| Crystal | Case | Method | Remark | Reactive adsorption energy from the gas (negative if exothermic) [eV] |
|---|---|---|---|---|
| SiCl4 on an initially clean (10-10) surface of GaN | coverage 1.01 per nm², reacted: split into SiCl3 (on Ga and N) and Cl (on Ga), 1 Si-Cl bond opened | RPBE-D3//r²SCAN+rVV10 | not checked against measurements; other products may be lower | -2.65 |
| Zr(NMe2)4 adsorbed on hydroxylated anatase TiO2(001), with 4.7 terminal OH per nm² | coverage 0.78 per nm², reacted: ZrC8H26N4 (with H2 from the surface, on O) | HSE06-D3//r²SCAN+rVV10 | not checked against measurements; the real surface's reconstruction is left out; other products may be lower | -3.73 |
| iPrOH adsorbed on dried amorphous SiO2, with strained, exposed Si and 1.4 free OH per nm² | coverage 0.69 per nm², reacted: split into C3H7O (on Si) and H (on O), 1 O-H bond opened | HSE06-D3//r²SCAN+rVV10 | the same calculation in r2SCAN+rVV10 missed its lab check; one small patch, and a learned potential made the glass; the surface is metastable, as it has a lower form; other products may be lower | -2.43 |
| Si(nPr)Cl3 adsorbed on W(110), with half a layer of O in threefold hollows (2×1) | coverage 0.88 per nm², reacted: split into SiC3H7Cl2 (on O) and Cl (on W), 1 Si-Cl bond opened | vdW-DF2 | not checked against measurements; the product may have another structure in this method; other products may be lower | -1.30 |